DFT results

We ran r²SCAN on Ta solute at the (11-24)[1-100] symmetrical tilt grain boundary in hcp Ru (A = 0.65 nm² per solute) (remark: not checked against measurements; the host has moments that may be an artifact) and found that its free surface segregation energy E_seg (bulk Ru substitutional reference, as-cleaved solute site, exothermic negative) is -0.34 eV.